RPBE run on Al at the symmetric [11̄00] tilt grain boundary with (112̄1) boundary plane in hcp Ru, one solute atom per 0.84 nm² (remark: the same calculation in r2SCAN missed its lab check) finished: segregation energy from a substitutional site in bulk Ru (negative if bound) (most stable site) = -0.53 eV